DFT results

a Pd/GaP(001) Schottky junction was studied in DFT (r2SCAN), where its interfacial energy equals -1.49 J m-2.